DFT results

Formula & Case & Theory & Result \\
\hline
gas-phase ligand exchange Ir(acac)(cod) + AlCl3 → Ir(cod)Cl + Al(acac)Cl2 & acac: acetylacetonate, cod: 1,5-cyclooctadiene & ωB97X-D3(BJ) & first reactant's reacting Ir–O bond length 2.06 Å; MBO(Ir–O) for the reacting bond in the first reactant 0.87; first reactant's Hirshfeld charge on iridium 0.20 e; internuclear distance of the reacting Al–Cl bond in the second reactant 2.07 Å; Mayer bond order of the reacting Al-Cl bond in the second reactant 1.27; q(Al) (Hirshfeld, second reactant) 0.54 e \\
intermediate of the gas-phase ligand exchange Ir(acac)(cod) + Al(CH3)2Cl → Ir(cod)Cl + Al(acac)(CH3)2 & singlet, with both the old and the new bonds; acac: acetylacetonate, cod: 1,5-cyclooctadiene & ωB97X-D3(BJ) & length of the Ir–O bond that is cleaved in the reaction 2.12 Å; MBO of the Ir–O bond that breaks in the reaction 0.32; length of the Al–Cl bond that is cleaved in the reaction 2.29 Å; MBO of the Al–Cl bond that breaks in the reaction 0.68; Ir-Cl internuclear distance for the bond formed in going from reactants to products 2.43 Å; Ir–Cl Mayer BO (bond made in the reaction) 0.42 \\